crystal	symmetry	case	theory	remark	result
CaGa2SiN4	I-42m	at 6 GPa	GGA-PBEsol	doubtful: two programs disagree under PBEsol	birefringence (extraordinary less ordinary index) -0.066
ScNaGeBr3Cl3	P1, #1	-	HSE06 hybrid DFT	-	computed smallest direct gap 3.955 eV